DFT results

1. AuCdI3 (C2/m): rVV10 bulk modulus 23 GPa
2. B5N4P (I-4): PET-OMAD-S (machine-learned potential) bulk modulus 291 GPa
3. Na2Cs (P6_3/mmc): PBEsol bulk modulus 5 GPa
4. CaGeF6 (Fm-3m): PBEsol bulk modulus 63 GPa
5. NbWSbP (Imm2): PBEsol bulk modulus 181 GPa
6. Be2Si2As3P (C2): PET-OMat-S (machine-learned potential) bulk modulus 80 GPa
7. SnSi5 (I-4m2): WC bulk modulus 81 GPa
8. Ba2Ag3Ga (Pmm2): HSE06 bulk modulus 31 GPa
9. CoNi2InSb (P3m1): PBEsol bulk modulus 147 GPa
10. MgCdZn2Te3S (Cm): PBEsol bulk modulus 48 GPa
11. AuBiW2O8 (P-1): PET-MAD-S 1.6+D3(BJ) (machine-learned potential) bulk modulus 93 GPa
12. SrMgOTe (P6_3mc): vdW-DF2 bulk modulus 43 GPa
13. Mg3IrAu2 (P4/mmm): PBEsol bulk modulus 108 GPa
14. HfZr3Cu2 (P4mm): PBEsol bulk modulus 122 GPa
15. In5P2Sb3 (R3m): PBEsol bulk modulus 49 GPa
16. Ba2Ni3 (P-3m1): PBEsol bulk modulus 31 GPa
17. CaCuAsN (P4/nmm): HSE06 bulk modulus 91 GPa
18. MgCdSe2 (I-42d): PET-OMAD-S (machine-learned potential) bulk modulus 49 GPa
19. BaSrCaB2O6 (Cm): SevenNet-0 (machine-learned potential) bulk modulus 77 GPa
20. Ag2B2Te3Se (C2): PBEsol bulk modulus 62 GPa
21. Sr2CaAl (P4mm): PBEsol bulk modulus 20 GPa
22. RuAlO4 (P2_1/c): CHGNet 0.3.0 (machine-learned potential) bulk modulus 178 GPa
23. LiTlGeF6 (P312): PET-OMat-S (machine-learned potential) bulk modulus 28 GPa
24. VAl2W3 (P4/mmm): MACE-MPA-0 (machine-learned potential) bulk modulus 224 GPa